Simulation summary

[r²SCAN] hexagonal La₁₀Ge₃Bi₃ [P6̄2m, No. 189]: Ge magnetic moment = -0.09 μ_B, Bi magnetic moment = -0.03 μ_B
[r²SCAN] Sc3Pt3CuGe2 [P-62m]: first-neighbor distance r(Pt–Ge) = 2.54 Å, first-neighbor distance r(Pt–Cu) = 2.56 Å, first-neighbor distance r(Sc–Cu) = 2.68 Å